Simulation summary

monoclinic Cd2BaK2O4 (C2/m, #12)
functional: r2SCAN
electron effective mass for density of states calculations: 0.52 m_0
effective density of states in the conduction band at 300 K: 9.5e+18 cm^-3
energy separation to the next conduction band: 2.49 eV
hole mass: 4.3 m_0
m*_DOS,h: 8.2 m_0
Nv at 300 K: 5.9e+20 cm^-3

trigonal SnPbRa (P3m1, #156)
functional: r2SCAN
electron effective mass for density of states calculations: 0.69 m_0
effective density of states in the conduction band at 300 K: 1.4e+19 cm^-3
energy separation to the next conduction band: 0.80 eV
hole mass: 0.098 m_0
m*_DOS,h: 1.1 m_0
Nv at 300 K: 2.8e+19 cm^-3

monoclinic ScK2F5 (C2/m, #12)
functional: r2SCAN
electron effective mass for density of states calculations: 8.6 m_0
effective density of states in the conduction band at 300 K: 6.4e+20 cm^-3
energy separation to the next conduction band: 0.19 eV
hole mass: 31 m_0
m*_DOS,h: 27 m_0
Nv at 300 K: 3.5e+21 cm^-3

trigonal Pu2NpK3O9 (P-3m1, #164)
functional: r2SCAN
electron effective mass for density of states calculations: 25 m_0
effective density of states in the conduction band at 300 K: 3.2e+21 cm^-3
energy separation to the next conduction band of the same spin: 0.28 eV
m*_DOS,h: 24 m_0
Nv at 300 K: 2.9e+21 cm^-3
energy offset ΔE to the next same-spin valence band: 0.02 eV

orthorhombic Ti2AlO5 (Cmcm, #63)
functional: r²SCAN+U
electron effective mass for density of states calculations: 2.1 m_0
effective density of states in the conduction band at 300 K: 7.4e+19 cm^-3
energy separation to the next conduction band of the same spin: 0.00 eV
energy separation to the opposite-spin conduction band minimum: 0.34 eV
hole mass: 1.6 m_0
m*_DOS,h: 2.1 m_0

C15H18O3S (P21)
functional: r²SCAN+rVV10
electron effective mass for density of states calculations: 8.3 m_0
effective density of states in the conduction band at 300 K: 6e+20 cm^-3
energy separation to the next conduction band: 0.00 eV
hole mass: 4.9 m_0
m*_DOS,h: 4.3 m_0
Nv at 300 K: 2.3e+20 cm^-3

monoclinic TaEu2CeO6 (P21/c, #14)
functional: r²SCAN+U
electron effective mass for density of states calculations: 1.1 m_0
effective density of states in the conduction band at 300 K: 3.1e+19 cm^-3
energy separation to the next conduction band of the same spin: 0.03 eV
energy separation to the opposite-spin conduction band minimum: 0.01 eV
m*_DOS,h: 31 m_0
Nv at 300 K: 4.4e+21 cm^-3

trigonal CaMgS2O8 (P-3m1, #164)
functional: r2SCAN
electron effective mass for density of states calculations: 0.73 m_0
effective density of states in the conduction band at 300 K: 1.6e+19 cm^-3
energy separation to the next conduction band: 0.35 eV
hole mass: 2.7 m_0
m*_DOS,h: 4.4 m_0
Nv at 300 K: 2.3e+20 cm^-3

rhombohedral SrBaBr4 (R-3m, #166)
functional: r²SCAN+rVV10
electron effective mass for density of states calculations: 0.65 m_0
effective density of states in the conduction band at 300 K: 1.3e+19 cm^-3
energy separation to the next conduction band: 0.47 eV
hole mass: 1.0 m_0
m*_DOS,h: 3.4 m_0
Nv at 300 K: 1.5e+20 cm^-3

C6H8BrN (Pnma)
functional: r²SCAN+rVV10
electron effective mass for density of states calculations: 12 m_0
effective density of states in the conduction band at 300 K: 1e+21 cm^-3
energy separation to the next conduction band: 0.00 eV
hole mass: 35 m_0
m*_DOS,h: 30 m_0
Nv at 300 K: 4.1e+21 cm^-3

monoclinic C11H13NO (P21, #4)
functional: r²SCAN+rVV10
electron effective mass for density of states calculations: 2.8 m_0
effective density of states in the conduction band at 300 K: 1.2e+20 cm^-3
energy separation to the next conduction band: 0.08 eV
hole mass: 8.8 m_0
m*_DOS,h: 10 m_0
Nv at 300 K: 8.1e+20 cm^-3

monoclinic Ca5Si2N6 (C2/m, #12)
functional: r2SCAN
electron effective mass for density of states calculations: 1.9 m_0
effective density of states in the conduction band at 300 K: 6.8e+19 cm^-3
energy separation to the next conduction band: 0.08 eV
hole mass: 1.7 m_0
m*_DOS,h: 3.0 m_0
Nv at 300 K: 1.3e+20 cm^-3

orthorhombic HfDy2S5 (Pnma, #62)
functional: r2SCAN
electron effective mass for density of states calculations: 0.72 m_0
effective density of states in the conduction band at 300 K: 1.5e+19 cm^-3
energy separation to the next conduction band: 0.40 eV
hole mass: 0.71 m_0
m*_DOS,h: 0.68 m_0
Nv at 300 K: 1.4e+19 cm^-3

trigonal Mo2RhAgO8 (P-3m1, #164)
functional: r2SCAN
electron effective mass for density of states calculations: 14 m_0
effective density of states in the conduction band at 300 K: 1.3e+21 cm^-3
energy separation to the next conduction band: 0.07 eV
hole mass: 2.8 m_0
m*_DOS,h: 6.8 m_0
Nv at 300 K: 4.4e+20 cm^-3

cubic GaTlFr2F6 (Fm-3m, #225)
functional: r2SCAN
electron effective mass for density of states calculations: 5.8 m_0
effective density of states in the conduction band at 300 K: 3.5e+20 cm^-3
energy separation to the next conduction band: 0.55 eV
hole mass: 1.4 m_0
m*_DOS,h: 3.7 m_0
Nv at 300 K: 1.8e+20 cm^-3

monoclinic CdHgNaF6 (Pc, #7)
functional: r2SCAN
electron effective mass for density of states calculations: 17 m_0
effective density of states in the conduction band at 300 K: 1.8e+21 cm^-3
energy separation to the next conduction band of the same spin: 0.00 eV
hole mass: 18 m_0
m*_DOS,h: 12 m_0
Nv at 300 K: 1e+21 cm^-3

monoclinic Cu2P7 (C2/m, #12)
functional: r2SCAN
electron effective mass for density of states calculations: 1.1 m_0
effective density of states in the conduction band at 300 K: 2.8e+19 cm^-3
energy separation to the next conduction band: 0.16 eV
hole mass: 0.58 m_0
m*_DOS,h: 0.57 m_0
Nv at 300 K: 1.1e+19 cm^-3

monoclinic UCa4N4 (C2/m, #12)
functional: r2SCAN
electron effective mass for density of states calculations: 2.4 m_0
effective density of states in the conduction band at 300 K: 9.4e+19 cm^-3
energy separation to the next conduction band of the same spin: 0.28 eV
m*_DOS,h: 16 m_0
Nv at 300 K: 1.6e+21 cm^-3
energy offset ΔE to the next same-spin valence band: 0.11 eV

monoclinic PuRb2I4Br2 (C2/m, #12)
functional: r²SCAN+rVV10
electron effective mass for density of states calculations: 13 m_0
effective density of states in the conduction band at 300 K: 1.2e+21 cm^-3
energy separation to the next conduction band of the same spin: 0.19 eV
hole mass: 1.2 m_0
m*_DOS,h: 2.0 m_0
Nv at 300 K: 6.9e+19 cm^-3

BaRuF6 (R-3m)
functional: r2SCAN
electron effective mass for density of states calculations: 16 m_0
effective density of states in the conduction band at 300 K: 1.7e+21 cm^-3
energy separation to the next conduction band of the same spin: 0.00 eV
hole mass: 37 m_0
m*_DOS,h: 19 m_0
Nv at 300 K: 2e+21 cm^-3

rhombohedral InSmBa3S6 (R-3c, #167)
functional: r²SCAN+rVV10
electron effective mass for density of states calculations: 0.60 m_0
effective density of states in the conduction band at 300 K: 1.2e+19 cm^-3
energy separation to the next conduction band: 0.18 eV
hole mass: 2.0 m_0
m*_DOS,h: 5.3 m_0
Nv at 300 K: 3.1e+20 cm^-3

LaMnInS3 (P21/m)
functional: r²SCAN+rVV10
electron effective mass for density of states calculations: 4.4 m_0
effective density of states in the conduction band at 300 K: 2.3e+20 cm^-3
energy separation to the next conduction band of the same spin: 0.14 eV
hole mass: 1.7 m_0
m*_DOS,h: 1.9 m_0
Nv at 300 K: 6.7e+19 cm^-3

C12H8P8 (P-1)
functional: r²SCAN+rVV10
electron effective mass for density of states calculations: 1.9 m_0
effective density of states in the conduction band at 300 K: 6.8e+19 cm^-3
energy separation to the next conduction band: 0.29 eV
hole mass: 3.2 m_0
m*_DOS,h: 5.7 m_0
Nv at 300 K: 3.4e+20 cm^-3

SrAs4 (P41212)
functional: r²SCAN+rVV10
electron effective mass for density of states calculations: 1.9 m_0
effective density of states in the conduction band at 300 K: 6.5e+19 cm^-3
energy separation to the next conduction band: 0.20 eV
hole mass: 1.9 m_0
m*_DOS,h: 3.9 m_0
Nv at 300 K: 2e+20 cm^-3